First-principles data

OH-terminated amorphous SiO₂ (4.1 OH nm⁻²), C atom (in C3H9Si; bonded to 3 H and Si; one of 3 alike) of the adsorbed product of the step O-H* + SiMe3Cl → O-SiMe3* + HCl, coverage 0.69 per nm² by HSE06 ΔSCF on r2SCAN+rVV10 geometries (remark: not checked against measurements; one small patch, and a learned potential made the glass; the surface is metastable, as it has a lower form; the product may have lower forms) -> C 1s BE shift referenced to C attached to 3 H and one Si in chlorotrimethylsilane vapor -0.37 eV